At the r²SCAN level, Ca2MgAg3Sn4 (space group P-4m2) shows an average QTAIM charge of Ca of 1.44 e, an average QTAIM charge of Mg of 1.53 e, an average QTAIM charge of Ag of -0.65 e and an average QTAIM charge of Sn of -0.62 e. According to r²SCAN, RuS2 (space group Pnnm) has a ratio of bulk to shear moduli (K/G) of 1.47, a longitudinal sound velocity of 7.43 km s⁻¹, a transverse sound velocity of 4.44 km s⁻¹, an average sound speed v_avg of 4.91 km s⁻¹, a ΘD of 588 K and a minimum lattice thermal conductivity κ_min of 1.5 W/(m K). At the r2SCAN+rVV10 level, UPr₂Sr₃P₆ (space group #12) shows a minimum U–P interatomic distance of 2.70 Å, a minimum Pr–P interatomic distance of 2.95 Å and a minimum Sr–P interatomic distance of 3.04 Å. At the HSE06 level, Pb₂RaBr₆ (space group #162) shows a computed E_gap of 4.06 eV. At the r²SCAN level, LiCuF3 (space group Cc) shows an energy above hull (E_hull) of 17 meV atom⁻¹, a cohesive energy of 3.97 eV/atom and a D_calc of 4.08 g/cm^3. According to r²SCAN, Ta₃Se₄ (space group #12) has a compression modulus of 99 GPa. According to r²SCAN, AgSn5 (space group Cmmm) has an Ag 4d projected DOS at the Fermi level (states/eV per Ag atom) of 0.064, a Sn 5s projected DOS at the Fermi level (states/eV per Sn atom) of 0.094 and a Sn 5p projected DOS at the Fermi level (states/eV per Sn atom) of 0.45. According to r²SCAN, Sc₅Ge₂Sb (space group #140) has a formation energy of -0.89 eV/atom. At the r²SCAN level, AlGaLa (space group #62) shows a number of 4p electrons per gallium atom in filled states of 2.2, an occupied Ga 4p band centre relative to EF of -2.41 eV, a number of 3p electrons per aluminum atom in filled states of 1.9 and an occupied Al 3p band centre relative to EF of -2.85 eV. At the r2SCAN+rVV10 level, FrH₂Cl₃ (space group #15) shows an energy above hull (E_hull) of 0.0 meV atom⁻¹, a D_calc of 3.76 g/cm^3 and a ΔEf with SOC of -1.225 eV/atom. According to r2SCAN+rVV10, Ra₄AsBr₄ (space group #12) has an imaginary dielectric function ε2 (interband only) at 0.5 eV of 1.3, an imaginary dielectric function ε2 (interband only) at 0.75 eV of 2.0, an imaginary dielectric function ε2 (interband only) at 1 eV of 1.0, an imaginary dielectric function ε2 (interband only) at 1.25 eV of 1.8, an imaginary dielectric function ε2 (interband only) at 1.5 eV of 1.6 and an imaginary dielectric function ε2 (interband only) at 2 eV of 0.54. At the r²SCAN level, AlGa₂Ta (space group #119) shows an Al quadrupolar coupling constant CQ (absolute value) of 3.96 MHz and a highest-frequency Al NQR line of 1.19 MHz. According to r2SCAN+U, Ba2SmCu3O6 (space group P4/mmm) has a total magnetic moment without the 4f contribution of 0.00 μB per formula unit. According to r2SCAN+rVV10, Ni₅AsSe₂ (space group #139) has a hyperbolic bandwidth of 0.00 eV and an absorptive part ε2 of the interband dielectric function averaged from 800 to 2500 nm of 27. According to HSE06, Co3Mn3Ti2O16 (space group Cm) has a computed direct gap Eg^dir of 2.70 eV. According to r2SCAN+U, AgCu3Mn4O12 (space group Im-3) has a highest-frequency O NQR line of 1.29 MHz. According to r²SCAN, Sn₂LaGe (space group #123) has a mean Bader atomic volume of lanthanum of 22.2 Å³, a mean Bader atomic volume of tin of 27.6 Å³ and a mean Bader atomic volume of germanium of 25.6 Å³. According to r²SCAN, La2Pd2O5 (space group P42/m) has a number of 2p electrons per oxygen atom in filled states of 4.8 and an occupied O 2p band center relative to the valence band maximum of -3.13 eV. At the r²SCAN level, BaB₄Se₇ (space group #31) shows an electron band mass of 0.66 mₑ. At the r²SCAN level, VFeIr2 (space group P4/mmm) shows an imaginary dielectric function ε2 (interband only) at 3 eV of 30 and an imaginary dielectric function ε2 (interband only) at 5 eV of 9.2. According to r2SCAN+U, orthorhombic perovskite PuBaO₃ has a number of 2p electrons per oxygen atom in filled states of 4.9 and an occupied O 2p band center relative to the valence band maximum of -2.90 eV. According to r2SCAN+U, MnCa₂GeO₆ (space group #14) has a number of 3d electrons per manganese atom in filled states of 4.8, an occupied Mn 3d band center relative to the valence band maximum of -3.77 eV, a number of 4s electrons per germanium atom in filled states of 0.5, an occupied Ge 4s band center relative to the valence band maximum of -7.71 eV, a number of 4p electrons per germanium atom in filled states of 0.9 and an occupied Ge 4p band center relative to the valence band maximum of -4.74 eV. According to r²SCAN, In₃Sc₅Ca (space group #193) has a d(log moment)/d(log volume) of 0.34 and an incompressibility K of 61.8 GPa. According to r²SCAN, SnRu₃Hf₂ (space group #123) has a bare Drude plasma energy of 2.14 eV, a smallest principal Drude plasma energy ħω_p of 0.66 eV, a ħω of the lowest plasmon of 16.01 eV, a solar absorptance αs (opaque) of 50 %, a T_vis of a 10 nm film of 23 % and a hyperbolic bandwidth of 0.00 eV.